Calculated properties

compound	space group	system	functional	remark	result
titanium niobium antimonide (TiNbSb)	I4mm	(100)-oriented surface, 5.3 Å film	vdW-DF3-opt2	-	theoretical band gap 0.00 eV
Al1 B3 In2 P3 Sb3	P31m	-	r²SCAN+D3(BJ)	-	theoretical band gap 0.67 eV
Hg1 S1 Se3 Te1 Zn4	Pm	-	PET-OMat-S+D3(BJ) (machine-learned potential)	-	volume 24.1 Å³/atom
Co-Ni-Ga compound CoNi<sub>2</sub>Ga<sub>3</sub>	P4/mmm	-	SevenNet-0 (machine-learned potential)	-	shear modulus (Hill average) 29.71 GPa; Young's modulus (Hill average) 83.87 GPa; elastic constant C11 167.4 GPa; elastic constant C12 153.6 GPa; elastic constant C13 150.4 GPa; elastic constant C33 177.7 GPa
Ti2Si	P-62m	-	MACE-MPA-0 (machine-learned potential)	-	volume 15.6 Å³/atom
ordered TlCl<sub>0.6</sub>Br<sub>0.4</sub>	C2/m	-	LDA	doubtful: it includes the strain energy of another functional's geometry	energy of formation -1.02 eV/atom
vanadium copper telluride (V<sub>4</sub>CuTe<sub>8</sub>)	F-43m	-	GGA-PBEsol	-	energy of formation -0.29 eV/atom
Y3ScAl4	P4/mmm	Zn substituting for Al (8-fold site), 1 in 16	MACE-MPA-0 (machine-learned potential)	-	substitution energy 0.04 eV
In1 P1 S3 Se1	P1	Te-for-S substitution (site 2 of 3), 1 in 18	HSE	-	lattice constant a 5.849 Å; lattice constant b 5.997 Å; lattice constant c 6.198 Å; mean distance from the doped site to its nearest neighbour 2.433 Å; change in volume per atom 2.084 %
Zn3CdSSe2Te	Ima2	-	HSE	-	energy of formation -0.75 eV/atom
Bi1 O8 Sb1 Sc2	Cmmm	(010)-oriented surface, 6.9 Å film	r²SCAN	-	electron affinity 6.26 eV
AuSn2Sb	R-3m	(11-20) surface, 8.4 Å film	LDA (VWN)	-	density of states within about 0.2 eV of the Fermi level 0.454 states/eV per atom